At the r2SCAN level, the (001) surface of Sr3Ni2O6 [I4/mmm] (remark: on (001), next to O) shows an energy of H2's fragments side by side in r2SCAN of -2.68 eV.